compound; system; functional; shortest N–Rh bond length between adsorbate and surface [angstrom]
N adatom on Rh(111) at an initial EtCp coverage of 1.9 nm⁻²; simulation cell of 1.57 nm² in the surface plane; rev-vdW-DF2; 1.90